Relaxed structures from a DFT study of a free-standing (001) film of 6 cation layers cut from θ (C2/m) Al2O3; indexed on a 11.8 × 2.9 × 5.6 Å cell, 2×1 cell, with 1 × (3 O replaced by 2 N) on each face per 34 Å² cell

They can include metastable forms, forms that only their symmetry keeps from distorting, and reference structures, such as a clean host or a free molecule. Many lattices were held, and may come from another functional. Learned potentials proposed many of the starting structures, and made any amorphous part.

A film (24 Al, 4 N and 30 O atoms), relaxed in r2SCAN+rVV10:
58
Lattice="5.8074 0 0 1.4518 5.8857 0 0 0 29.7" pbc="T T F"
O 1.644 2.75 6.982
O 1.601 5.774 7.64
Al 1.508 1.106 7.673
O 4.269 5.682 7.702
Al 1.507 3.898 8.319
Al 4.402 0.369 8.358
Al 4.331 3.962 8.604
N 4.351 2.109 8.953
O 1.447 1.983 9.255
N 5.885 4.457 9.393
O 2.861 4.186 9.632
Al 2.908 2.24 10.374
Al 5.801 2.247 10.359
O 2.92 0.412 10.764
O 5.792 0.451 10.793
Al 5.824 5.33 11.038
Al 2.889 5.402 11.013
O 1.444 2.737 11.535
O 4.361 2.722 11.504
O 2.904 5.024 12.725
O 5.806 5.002 12.75
Al 1.449 2.28 13.229
Al 4.358 2.281 13.219
O 2.906 1.331 13.496
O 5.805 1.328 13.508
Al 1.453 5.374 13.861
Al 4.354 5.379 13.859
O 1.457 3.541 14.503
O 4.352 3.539 14.501
O 2.909 5.544 15.2
O 5.804 5.542 15.199
Al 2.907 3.704 15.842
Al 5.807 3.709 15.84
O 2.902 1.866 16.205
O 5.812 1.869 16.194
Al 1.45 0.916 16.483
Al 4.359 0.918 16.472
O 1.455 4.082 16.952
O 4.356 4.059 16.976
O 1.447 0.476 18.197
O 4.365 0.46 18.166
Al 4.371 3.681 18.689
Al 1.438 3.753 18.664
O 5.825 2.747 18.908
O 2.889 2.785 18.937
Al 2.901 0.957 19.327
Al 5.815 0.952 19.342
O 4.4 4.896 20.071
N 1.376 4.623 20.31
O 4.362 1.215 20.445
N 1.458 1.088 20.748
Al 2.931 5.12 21.099
Al 1.408 2.827 21.344
Al 5.753 5.179 21.383
Al 4.3 2.088 22.029
O 2.992 3.4 22.001
O 5.66 3.306 22.062
O 4.162 0.443 22.718
